First-principles data

crystal & space group & case & theory & remark & result \\
\hline
In$_2$GaAlS$_6$ & #146 & Sn on the In site (site 1 of 2), 1 in every 6 substituted & DFT (PBE) & doubtful & net spin moment of the cell 0.238 μB; largest spin moment on one atom 0.057 μB \\
NbP & #109 & (110) face, 10.6 Å thick film & DFT (PBE) & - & work function 4.0 eV \\
GeO$_2$ & - & (101) film, ~7 Å thick, outermost O replaced by S & LAK & - & electron affinity 5.0 eV \\
ordered Mg$_{0.8}$Zn$_{0.2}$O & #12 & (100) face, 17.2 Å thick film & revPBE+U & doubtful: it includes the strain energy of another functional's geometry & surface energy 2.9 J/m² \\